Q: What does GGA-PBE give for 3C-silicon carbide (remark: doubtful: it includes the strain energy of another functional's geometry)?
A: The energy relative to the P3m1 structure is 0.55 meV/atom.